interstitial Ge defect in the near-interface region of a HfO<sub>2</sub>/SiO<sub>2</sub>/Si<sub>0.75</sub>Ge<sub>0.25</sub>(001) stack with the Si<sub>0.75</sub>Ge<sub>0.25</sub> strained to match Si, 0.3 Å into the Si0.75Ge0.25 from interface 4, the lower (001) face of Si0.75Ge0.25 against SiO2, bonded to 3 Ge + 2 Si at charge +2, bonded to 1 Ge + 1 H + 1 Si at charge -1 | HSE06 hybrid DFT (remark: one site in one model; one charge is only metastable; the defect moves or rebonds away from this site; this method missed its lab check) | +1/0 trap level above the Si<sub>0.75</sub>Ge<sub>0.25</sub> valence band edge -0.42 eV | depth of the (+1/0) level below the Si<sub>0.75</sub>Ge<sub>0.25</sub> conduction band minimum 1.34 eV | +1/0 trap level above the valence band edge of amorphous HfO<sub>2</sub> 3.08 eV | thermodynamic transition level (+1/0), energy below the conduction band minimum of amorphous HfO<sub>2</sub> 2.47 eV | +1/0 trap level above the valence band edge of amorphous SiO<sub>2</sub> 3.65 eV | thermodynamic transition level (+1/0), energy below the conduction band minimum of amorphous SiO<sub>2</sub> 3.82 eV
Si vacancy near the interface of coherently strained Si<sub>0.75</sub>Ge<sub>0.25</sub> on a Si(001) substrate, z = 3.4 Å into Si<sub>0.75</sub>Ge<sub>0.25</sub>, with z = 0 at interface 1 | HSE06 hybrid DFT (remark: one site in one model; one charge is only metastable; a nearby site is lower; a lower state of another sort isn't counted; this method missed its lab check) | +1/0 trap level above the Si<sub>0.75</sub>Ge<sub>0.25</sub> valence band edge -0.20 eV